{"compound": "half-Heusler ScPtSb", "space_group": "F-43m", "system": "-1% biaxial strain in the (110) plane", "method": "PBEsol", "total energy per atom referenced to zero strain [meV atom⁻¹]": 3.111, "mean in-plane stress (negative in compression) [GPa]": -2.378}
{"compound": "CdI2-type SnSe2", "system": "-1.5% biaxial strain parallel to (0001)", "method": "rev-vdW-DF2", "total energy per atom referenced to zero strain [meV atom⁻¹]": 4.177, "mean in-plane stress (negative in compression) [GPa]": -1.723}
{"compound": "tetragonal GeO2", "system": "+1.5% [001]/[110] shear strain", "method": "SevenNet-l3i5+D3(BJ) (machine-learned potential)", "total energy per atom referenced to zero strain [meV atom⁻¹]": 0.918, "shear stress [GPa]": 2.049}
{"compound": "In4AlPAs4", "space_group": "Imm2", "system": "under uniaxial strain of +3% in the [100] direction", "method": "PBEsol", "total energy per atom referenced to zero strain [meV atom⁻¹]": 5.711, "σ (uniaxial, tension positive) [GPa]": 2.280}
{"compound": "ZrMnCoGe", "space_group": "F-43m", "system": "+1.5% biaxial strain in the (001) plane", "method": "PBEsol", "total energy per atom referenced to zero strain [meV atom⁻¹]": 6.595, "mean in-plane stress (negative in compression) [GPa]": 5.214}
{"compound": "Ga2AlP3", "space_group": "P3m1", "system": "+2% biaxial strain in (0001), no Poisson relaxation", "method": "PBEsol", "total energy per atom referenced to zero strain [meV atom⁻¹]": 9.766, "mean in-plane stress (negative in compression) [GPa]": 3.922}
{"compound": "Sr2GeO4", "space_group": "I4/mmm", "system": "+2% biaxial strain parallel to (001)", "method": "r2SCAN+D3(BJ)-ATM", "total energy per atom referenced to zero strain [meV atom⁻¹]": 7.447, "mean in-plane stress (negative in compression) [GPa]": 4.438}
{"compound": "HgHfCl6", "space_group": "R-3", "system": "under uniaxial strain of +4.5% in the [0001] direction", "method": "PET-OMat-S (machine-learned potential)", "total energy per atom referenced to zero strain [meV atom⁻¹]": 4.920, "σ (uniaxial, tension positive) [GPa]": 1.316}